| Compound | System | Functional | Remark | Barrier of the easiest single hop [eV] | Solution energy at the easiest hop's saddle (against bulk Ag) [eV] |
|---|---|---|---|---|---|
| interstitial Ag in amorphous W50Si20N30 | initially placed in the largest voids and relaxed, averaged over sites | RPBE on r2SCAN geometries | the same calculation in r2SCAN missed its lab check; a learned potential made the glass; the glass settled further at some sites; other atoms move most in some hops; some hops don't start from their lowest state; single hops understate the barrier to diffusion | 1.65 | 3.35 |